DFT results

When AlB4N3As2 (Cm) is calculated with GFN1-xTB (tight binding) (remark: doubtful: it relaxed to a cell whose proportions differ from the given one's by over 8%), the average electron effective mass is 0.97 m_0.
We ran PBE on NaZnHCl2 (Pmmm) (5 GPa) and found that its average electron effective mass is 0.74 m_0.
We ran PW91 on KBiO2 (R-3m) and found that its average electron effective mass is 0.34 m_0.
We ran PBE on SnSiO4 (F-43m) and found that its average electron effective mass is 0.46 m_0.
We ran GLLB-SC on PbCd5S2Se4 (Cm) (-1.5% uniaxial strain along [010]) and found that its average electron effective mass is 0.22 m_0.
We ran rVV10 on YScSi2O7 (C2) (+3.6% biaxial strain in the (001) plane) and found that its average electron effective mass is 0.80 m_0.
We ran r2SCAN on ScCdInO4 (Imma) and found that its average electron effective mass is 0.28 m_0.
When NaP2BiSe6 (P21) ((001)-plane biaxial strain: +0.5%) is calculated with PBE, the average electron effective mass is 1.13 m_0.
We ran r2SCAN+D3(BJ) on Sn5MgO6 (P4mm) ((001) plane strained biaxially by +2.25%, remaining dimensions unchanged) and found that its average electron effective mass is 0.40 m_0.
We ran PBEsol on Rh2O3 (R-3c) (+1% biaxial strain in the (10-10) plane) and found that its average electron effective mass is 2.67 m_0.
We ran r2SCAN on cubic potassium hexabromostannate (Fm-3m) ((001)-plane biaxial strain: +0.8%) and found that its average electron effective mass is 0.35 m_0.
When GaAsP2Se6 (R3) is calculated with LDA, the average electron effective mass is 0.23 m_0.
We ran PBEsol on Sc3InAl2N6 (C2) (-2% uniaxial strain parallel to [001]) and found that its average electron effective mass is 0.45 m_0.
We ran LDA on Mg3PAs (Pmm2) and found that its average electron effective mass is 0.15 m_0.
When LiBiZr2Se6 (Pmm2) (1.5 GPa) is calculated with LDA (remark: doubtful: the gap is so narrow that the bands may be inverted), the average electron effective mass is 0.57 m_0.
When HgGaAlO4 (R3m) (under +4.5% shear between [11-20] and [0001]) is calculated with PBEsol (remark: doubtful: the cells may differ in a second way, such as a distortion that only some of them made, so their differences needn't come from the stated change), the average electron effective mass is 0.30 m_0.